First-principles data

monoclinic LaY₃Sb₂Se₂ (Pm), (100)-plane biaxial strain: -1.5%, cell clamped out of plane
functional: DFT (r2SCAN)
lowest optical phonon frequency at Γ (imaginary shown as negative): 67.50 cm⁻¹

monoclinic Au₂Sc₂SeS₃ (Cm)
functional: DFT (PBEsol)
lowest optical phonon frequency at Γ (imaginary shown as negative): 46.20 cm⁻¹

orthorhombic TaPt₅ (Cmmm)
functional: PET-OMat-S (machine-learned potential)
lowest optical phonon frequency at Γ (imaginary shown as negative): 89.19 cm⁻¹

tetragonal Ti₃In (I4/mmm), +2% uniaxial strain parallel to [001]
functional: MACE-MPA-0 (machine-learned potential)
lowest optical phonon frequency at Γ (imaginary shown as negative): 120.0 cm⁻¹

orthorhombic Mo₃Ag₂Cu₃ (Amm2)
functional: PET-MAD-S 1.6 (machine-learned potential)
lowest optical phonon frequency at Γ (imaginary shown as negative): 64.78 cm⁻¹

rhombohedral CsNa₂RhCl₆ (R3̄), external pressure of 6 GPa
functional: DFT (r2SCAN)
lowest optical phonon frequency at Γ (imaginary shown as negative): 58.50 cm⁻¹

orthorhombic MoSi₂C₃ (Imm2)
functional: hybrid DFT (HSE06)
lowest optical phonon frequency at Γ (imaginary shown as negative): 192.2 cm⁻¹

ScIn3GaN5 (R3m), -1.5% biaxial strain in the (0001) plane
functional: PET-MAD-S 1.6+D3(BJ) (machine-learned potential)
lowest optical phonon frequency at Γ (imaginary shown as negative): 49.31 cm⁻¹

orthorhombic AlInSbBi (Pmm2), (010) biaxial strain, ε = -1.6%
functional: DFT (r2SCAN)
lowest optical phonon frequency at Γ (imaginary shown as negative): 37.94 cm⁻¹

monoclinic HfTiVSi₆ (Cm)
functional: PET-OMAD-S (machine-learned potential)
remark: doubtful: it relaxed to a cell whose proportions differ from the given one's by over 8%
lowest optical phonon frequency at Γ (imaginary shown as negative): 82.38 cm⁻¹

trigonal Cd₃ZnS₃Te (P3m1)
functional: optB88-vdW
lowest optical phonon frequency at Γ (imaginary shown as negative): 25.50 cm⁻¹

monoclinic Ag₂CdSiSe₃Te (Cm), (100)-plane biaxial strain: +3%, cell clamped out of plane
functional: DFT (PBEsol)
lowest optical phonon frequency at Γ (imaginary shown as negative): 31.16 cm⁻¹